First-principles data

- 2H-MoSe2, gadolinium substitutional on molybdenum (Gd_Mo): r²SCAN+rVV10 Q_Bader(Gd), q = -2 1.52 e, Q_Bader(Gd), q = -3 1.50 e